{"formula": "polar o-Hf0.25Zr0.75O2 with 12.5% of the cations replaced by Al and 3.12% of the O sites left vacant as compensation", "case": "stress-free, one quasi-random Zr21Hf7Al4O62 cell", "xc": "r²SCAN+rVV10", "remark": "a more distorted form of the stress-free polar phase is lower", "mean Born effective charge on Al atoms [e]": 3.33, "mean Born effective charge on Zr atoms [e]": 5.23, "mean Born effective charge on Hf atoms [e]": 5.19, "mean Born effective charge on O atoms [e]": -2.57}
{"formula": "6.25 cat% Al-doped polar orthorhombic ZrO2 (Pca21) with charge-compensating vacancies on 1.56% of the oxygen sites and dopants sequentially filling neighboring cation layers perpendicular to the c axis", "case": "stress-free, Zr30Al2O63 cell", "xc": "r²SCAN+rVV10", "mean Born effective charge on Al atoms [e]": 3.27, "mean Born effective charge on Zr atoms [e]": 5.33, "mean Born effective charge on O atoms [e]": -2.64}